Calculated properties

| Formula | System | Functional | Remark | Result |
|---|---|---|---|---|
| reaction Ru(CH2CHCHCH2)(PhEt)* → Ru(CH2CHCHCH)(PhEt)* + H* on Ru(0001) | PhEt: ethylbenzene | optB88-vdW//rev-vdW-DF2 | the same calculation in rev-vdW-DF2 missed its lab check | activation barrier from the adsorbed reactant 0.66 eV; energy of the transition state relative to the gas-phase reactant -2.60 eV |
| reaction Mo(N(CH3)2)2* → Mo(CH3NCH2)(N(CH3)2)* + H* on Mo(321) | - | RPBE//rev-vdW-DF2 | - | activation barrier from the adsorbed reactant 0.60 eV |